Q: What does r2SCAN meta-GGA give for interstitial N at the coincidence interface of Si-terminated NiSi2(111) with Ta-terminated WC-type TaN(0001) (one solute atom per 0.88 nm², matched at 7:12 surface cells, rotated by 10.9°, TaN strained by -1% and -1%) (remark: not checked against measurements; an idealized interface, with no sites tried inside the TaN; the host has moments that may be an artifact; the conductor would break within itself first)?
A: The interstitial-solute segregation energy to the NiSi2 fracture surface from bulk NiSi2 (negative for favorable segregation) is -0.70 eV.

Q: What does r2SCAN meta-GGA give for interstitial N at the metastable form of the coincidence interface of Si-terminated NiSi2(111) with O-terminated α-quartz SiO2(0001) (one solute atom per 0.88 nm², matched at 7:4 surface cells, rotated by 19.1°, SiO2 strained by 2.4% and 2.4%) (remark: not checked against measurements; an idealized interface, with no sites tried inside the SiO2; the partner has distorted; the clean interface may be only metastable; the fracture surfaces are metastable; the conductor would break within itself first; the bare oxygen-rich face may have a lower form)?
A: The interstitial-solute segregation energy to the NiSi2 fracture surface from bulk NiSi2 (negative for favorable segregation) is -3.05 eV.

Q: What does r2SCAN meta-GGA give for interstitial C at the coincidence interface of Si-terminated NiSi2(111) with Ti-terminated TiN(111) (one impurity atom per 0.88 nm², near-coincidence match of 7:12 surface cells, in-plane rotation 10.9°, misfit accommodated by straining TiN -2.8% and -2.8%) (remark: not checked against measurements; an idealized interface, with no sites tried inside the TiN; the conductor would break within itself first)?
A: The surface segregation energy of an interstitial solute from bulk NiSi2 onto the TiN fracture surface (< 0 when bound) is -3.37 eV.